Simulation summary

clean AlN(000-1)-2×2 with Al adatoms, reaction N2H4(g) → N2H3* + H* (dissociative adsorption; N2H3 goes to the Al adatom and H to the N rest atom) at an adatom and the nearest rest atom (bare Al and bare N), 1.00 nm² cell by RPBE//r2SCAN+rVV10 (remark: not checked against measurements) → adsorption energy before reaction (negative if bound) -1.54 eV, reaction energy (from the separated reactants to the product) -2.60 eV
SiO2(101) surface (α-cristobalite) bearing 4.9 OH/nm² as single silanols, reaction O-SiH2Me* + O3 → O-SiHMe(OOOH)* (oxidant's insertion; following O-H* + SiH3Me → O-SiH2Me* + H2; the grafted Si is bonded to one O of the surface), 1.63 nm² surface cell by RPBE//r2SCAN+rVV10 (remark: not checked against measurements) → adsorption energy before reaction (negative if bound) 0.07 eV, reaction energy (from the separated reactants to the product) -2.74 eV, reaction energy (from the separated reactants to the product, at the best site found) -3.01 eV
hydroxylated MgO(111), with 13.1 bridging OH per nm², reaction O-H* + Si2Cl6 → O-Si(SiCl3)Cl2* + HCl (first ligand exchange; SiCl3 = trichlorosilyl), 0.91 nm² cell by RPBE//r2SCAN+rVV10 (remark: not checked against measurements; includes a rearrangement of the surface; that state lies past the path's highest saddle) → adsorption energy before reaction (negative if bound) 0.36 eV
bare amorphous Al2O3, etch step NF3(g) → 2 F (each on 1 Al) + NF (on 2 Al and 2 O), with the surface's Al-O formed, and Al-O parted (NF3 breaking its N-F bond), 1.11 nm² cell by RPBE//r2SCAN+rVV10 (remark: not checked against measurements; one patch of a glass that a learned potential made) → adsorption energy before reaction (negative if bound) 0.02 eV, reaction energy (from the separated reactants to the product) -3.25 eV
bare monoclinic WO3(001), etch step *W + *OH + HF(g) → *W-F + H2O(g) (HF turning OH into H2O; once the site has reacted with 1 HF), 1.08 nm² cell by ωB97M-V//r2SCAN+rVV10 (remark: not checked against measurements) → adsorption energy before reaction (negative if bound) -0.79 eV, reaction energy (from the separated reactants to the separated products) 1.39 eV, reaction energy (from the separated reactants to the separated products, at the best site found) 0.05 eV, reaction energy (from the separated reactants to the adsorbed products, before desorption) -0.86 eV
otherwise H-covered Si(001)-2×1, reaction SiH3Cl(g) → SiH2Cl* + H* (dissociative adsorption) at neighbouring atoms of two dimers in one row (bare Si and bare Si), 2.36 nm² cell by RPBE//r2SCAN+rVV10 (remark: not checked against measurements) → adsorption energy before reaction (negative if bound) 0.10 eV, reaction energy (from the separated reactants to the product) -2.02 eV
clean (2×2)-reconstructed GaAs(111)A surface, reaction Al(CH3)3(g) → Al(CH3)2* + CH3* (dissociative adsorption; Al(CH3)2 goes to the As atom and CH3 to the Ga atom) at two bonded surface atoms (bare Ga and bare As), 1.66 nm² surface cell by rev-vdW-DF2//r2SCAN+rVV10 (remark: not checked against measurements) → adsorption energy before reaction (negative if bound) -0.61 eV, reaction energy (from the separated reactants to the product) -0.98 eV
Ge(100)-(2×1), with one OH and one H on each dimer, and every OH on the same side of the row, reaction O-H* + MgCp2 → O-Mg(C5H5)* + CpH (first ligand exchange), 1.28 nm² cell by rev-vdW-DF2//r2SCAN+rVV10 (remark: not checked against measurements) → adsorption energy before reaction (negative if bound) -0.94 eV, reaction energy (from the separated reactants to the separated products) -0.69 eV, reaction energy (from the separated reactants to the separated products, at the best site found) -0.80 eV, reaction energy (from the separated reactants to the adsorbed products, before desorption) -0.92 eV, desorption energy of the gaseous product 0.23 eV
uncovered Cu(100) surface, reaction H2 → H* + H* (dissociative adsorption), 1.01 nm² surface cell by RPBE//r2SCAN+rVV10 (remark: not checked against measurements) → adsorption energy before reaction (negative if bound) 0.26 eV, reaction energy (from the separated reactants to the product) -0.10 eV
Si0.5Ge0.5(100), with OH on each dimer's Si and H on its Ge, on alternate sides of the row, reaction O-H* + SiH3(NiPr2) → O-SiH3* + HNiPr2 (first ligand exchange), 1.22 nm² surface cell by ωB97M-V//r2SCAN+rVV10 with a CCSD(T) cluster correction (remark: not checked against measurements; one random arrangement of the alloy) → adsorption energy before reaction (negative if bound) -0.75 eV, reaction energy (from the separated reactants to the separated products) -0.90 eV, reaction energy (from the separated reactants to the adsorbed products, before desorption) -1.28 eV, desorption energy of the gaseous product 0.38 eV
LaF3(0001), ligand transfer F* + SiCl3(CH3) → Cl* + SiFCl2(CH3), which hands Cl to a top La atom (originally bonded to 9 F), 1.33 nm² cell by RPBE//r2SCAN+rVV10 (remark: not checked against measurements; other bonds change too) → adsorption energy before reaction (negative if bound) 0.87 eV, reaction energy (from the separated reactants to the separated products) -0.34 eV, reaction energy (from the separated reactants to the adsorbed products, before desorption) -0.11 eV, desorption energy of the gaseous product -0.23 eV
uncovered Re(0001) surface, reaction CoCp(CO)2 → Co(C5H5)(CO)* + CO* (dissociative adsorption), 1.05 nm² surface cell by RPBE//r2SCAN+rVV10 (remark: not checked against measurements) → adsorption energy before reaction (negative if bound) -1.45 eV, reaction energy (from the separated reactants to the product) -1.82 eV, reaction energy (from the separated reactants to the product, at the best site found) -2.12 eV
non-crystalline AlF3, ligand transfer F* + AlH(CH3)2 → H* + AlF(CH3)2, which hands H to a top Al atom (originally bonded to 5 F), 1.39 nm² surface cell by ωB97M-V//r2SCAN+rVV10 (remark: not checked against measurements; one site of one small amorphous model) → adsorption energy before reaction (negative if bound) -1.90 eV, reaction energy (from the separated reactants to the separated products) -0.18 eV, reaction energy (from the separated reactants to the adsorbed products, before desorption) -1.44 eV, desorption energy of the gaseous product 1.26 eV
β-Si3N4(0001) functionalized with 6.0 NH2 and 6.0 NH per square nanometer, reaction N-H* + Y(MeCp)3 → N-Y(MeCp)2* + MeCpH (first ligand exchange), 1.50 nm² supercell by r2SCAN+rVV10 (remark: not checked against measurements) → adsorption energy before reaction (negative if bound) -1.11 eV, reaction energy (from the separated reactants to the separated products) 0.55 eV, reaction energy (from the separated reactants to the separated products, at the best site found) 0.23 eV, reaction energy (from the separated reactants to the adsorbed products, before desorption) -0.07 eV, desorption energy of the gaseous product 0.62 eV
MgF2(110), ligand transfer F* + SiCl3(CH3) → Cl* + SiFCl2(CH3), which hands Cl to a top Mg atom (originally bonded to 5 F), 1.58 nm² surface cell by rev-vdW-DF2//r2SCAN+rVV10 (remark: not checked against measurements) → adsorption energy before reaction (negative if bound) -0.78 eV, reaction energy (from the separated reactants to the adsorbed products, before desorption) -0.42 eV
hydroxylated m-HfO2(-111) (2.3 terminal OH nm⁻², 2.3 bridging OH nm⁻²), reaction O-H* + Si3H8 → O-SiH2(SiH3)* + SiH4 (first ligand exchange), 1.31 nm² supercell by r2SCAN+rVV10 (remark: not checked against measurements) → adsorption energy before reaction (negative if bound) -0.88 eV, reaction energy (from the separated reactants to the separated products) -1.39 eV, reaction energy (from the separated reactants to the adsorbed products, before desorption) -1.86 eV, desorption energy of the gaseous product 0.47 eV